compound & symmetry & theory & result \\
\hline
MgHf2Co2Ir2Al & P-4m2 & r²SCAN & plasma frequency 3.89 eV; rms Fermi velocity 5.79 ×10⁵ m/s; resistivity times mean free path 20.1 ×10⁻¹⁶ Ω m²; lowest plasma frequency 3.88 eV; highest plasma frequency 3.90 eV; resistivity times mean free path along best axis 19.8 ×10⁻¹⁶ Ω m² \\
PaIrAl5 & P4/mmm & r²SCAN & electrons per atom (filled shells, Al 3p) 1.9; band centre from the Fermi level (filled shells, Al 3p) -3.32 eV \\
nickel(II) selenate (NiSeO4) & Cmcm & r²SCAN+U & gap slope with pressure 27.4 meV/GPa; calculated gap slope with log volume -2.14 eV; calculated least direct gap slope with log volume -0.92 eV; log moment slope with log volume 0.03; hydrostatic bulk modulus 78.0 GPa \\
LaPd2Si & Pnma & r²SCAN & mean Bader charge (La) 1.54 e; mean Bader charge (Pd) -0.75 e; mean Bader charge (Si) -0.04 e \\
MnPd3As2 & P-1 & r²SCAN & largest spin moment within a sphere 3.64 μB \\
Zr2SnN & P6_3/mmc & r²SCAN & mean Bader charge (Zr) 1.50 e; mean Bader charge (Sn) -1.02 e; mean Bader charge (N) -1.97 e \\
Tl3Ce2CrSe6 & C2/m & r²SCAN+rVV10 & net magnetic moment 0.42 μB per atom \\
CsBa2Ti2F11 & I-4m2 & r²SCAN+U & electrons per atom (filled shells, Cs 5p) 6.0; band centre from the valence band top (filled shells, Cs 5p) -8.44 eV; electrons per atom (filled shells, Ba 5p) 6.0; band centre from the valence band top (filled shells, Ba 5p) -12.98 eV; electrons per atom (filled shells, Ti 3d) 2.0; band centre from the valence band top (filled shells, Ti 3d) -3.74 eV \\